## C_O-H complex near the a-Al2O3/a-InGa3Zn2O8 interface, 1.0 Å into the amorphous InGa3Zn2O8 from interface 1
HISS results
remark: one site in one model; includes a wider rearrangement of the stack; the passivant doesn't stay bonded at the defect; an unsure charge correction; not checked against measurements
Eb(H) at constant q = +3 (vs. free H atom, Eb > 0 means bound): 2.75 eV